First-principles data

compound & space group & functional & ΔHf [eV/atom] \\
\hline
MnPt2Cu & I4/mmm & r²SCAN & -0.49 \\
AgYCa2Se4 & P2/m, no. 10 & r2SCAN+rVV10 & -1.83 \\
Cu2GaCl6 & P-1 & r2SCAN+rVV10 & -1.02 \\
Cu2HfCl6 & C2/c & r2SCAN+rVV10 & -1.43 \\
PuLiKSe3 & Cmcm, no. 63 & r2SCAN+rVV10 & -1.57 \\
V2AmCr2La3O12 & P2, no. 3 & r2SCAN+U & -3.13 \\
PuZnF6 & Fm-3m, no. 225 & r²SCAN & -3.32 \\
VSnTe4 & C2/m, no. 12 & r2SCAN+rVV10 & -0.28 \\